DFT results

Crystal  Case  Theory  Remark  Result
amorphous oxide of In and Ga in the atomic ratio 3:1  In atom (bonded to 6 O; 2.92 Å from the defect) at interstitial H (charge +1; as a hydroxyl; nearest metals In at 2.6 Å, In at 2.7 Å, In at 2.8 Å, In at 2.9 Å and In at 3.0 Å)  HSE06 on r2SCAN geometries  such values missed their lab check, which had only other elements; a learned potential made the glass; includes a lasting rearrangement of the glass  quadrupole coupling C_Q of ¹¹⁵In -124 MHz
amorphous InGaZnO4  In atom (bonded to 6 O; 3.00 Å from the defect) at interstitial H (charge +1; as a hydroxyl; nearest metals In at 2.5 Å, Ga at 2.5 Å, Zn at 2.5 Å, In at 2.5 Å and In at 3.0 Å)  LAK on r2SCAN geometries  such values missed their lab check, which had only other elements; a learned potential made the glass  quadrupole coupling C_Q of ¹¹⁵In -189 MHz
amorphous oxide with a metal composition of In:Ga:Zn = 2:1:1  In atom (bonded to 5 O; 2.87 Å from the defect) at interstitial H (charge +1; as a hydroxyl; nearest metals Zn at 2.5 Å, In at 2.6 Å, In at 2.7 Å, In at 2.9 Å and In at 3.2 Å)  LAK on r2SCAN geometries  such values missed their lab check, which had only other elements; a learned potential made the glass  quadrupole coupling C_Q of ¹¹⁵In -178 MHz
amorphous oxide of In and Zn in the atomic ratio 5:1  In atom (bonded to 6 O at 2.12 to 2.28 Å), pristine structure from quench run 2  LAK on r2SCAN geometries  such values missed their lab check, which had only other elements; a learned potential made the glass  quadrupole coupling C_Q of ¹¹⁵In 191 MHz
amorphous oxide with a metal composition of In:Ga:Zn = 3:1:2  In atom (bonded to 5 O and 1 H; to 5 O without the defect; 2.22 Å from the defect) at an O vacancy holding two H (charge +2; as one H on metal and a hydroxyl; the missing O was bonded to 4 In; nearest metals In at 2.0 Å, In at 2.2 Å, In at 2.3 Å, In at 2.5 Å and Ga at 3.5 Å)  HSE06 on r2SCAN geometries  such values missed their lab check, which had only other elements; a learned potential made the glass; includes a lasting rearrangement of the glass  quadrupole coupling C_Q of ¹¹⁵In 227 MHz
amorphous oxide with a metal composition of In:Ga:Zn = 5:1:3  In atom (with a share of the trapped electrons; neighbours O at 2.09, 2.11 and 2.19 Å; nearest metal In at 2.81 Å; 3.85 Å from the defect) at interstitial H (charge -1; as a hydroxyl; nearest metals Zn at 2.4 Å, Ga at 2.5 Å, In at 2.6 Å, In at 2.7 Å and In at 2.8 Å)  HSE06 on r2SCAN geometries  such values missed their lab check, which had only other elements; a learned potential made the glass; metals trap two of the electrons, and in HSE06 such forms are almost never as stable as charge +1  quadrupole coupling C_Q of ¹¹⁵In -317 MHz; field-gradient asymmetry η 0.65
amorphous In<sub>2</sub>O<sub>3</sub> (a-In<sub>2</sub>O<sub>3</sub>)  In atom (neighbours O at 2.12, 2.15, 2.30, 2.33, 2.39 and 2.54 Å; H at 1.84 Å; nearest metal In at 3.14 Å; 1.84 Å from the defect) at an O vacancy holding two H (charge 0; as two H on metals; the missing O was bonded to 4 In; nearest metals In at 2.0 Å, In at 2.2 Å, In at 2.3 Å, In at 2.6 Å and In at 3.7 Å)  r²SCAN  such values missed their lab check, which had only other elements; a learned potential made the glass  quadrupole coupling C_Q of ¹¹⁵In 228 MHz; field-gradient asymmetry η 0.84
amorphous oxide with a metal composition of In:Ga:Zn = 2:2:1  In atom (bonded to 5 O; to 4 O without the defect; 2.64 Å from the defect) at interstitial H (charge -1; as a hydroxyl; nearest metals In at 2.6 Å, In at 2.6 Å, In at 2.7 Å, Ga at 2.8 Å and In at 2.8 Å)  r²SCAN  such values missed their lab check, which had only other elements; a learned potential made the glass; it may ionize in a larger cell; metals trap two of the electrons, and in HSE06 such forms are almost never as stable as charge +1  quadrupole coupling C_Q of ¹¹⁵In -323 MHz; field-gradient asymmetry η 0.43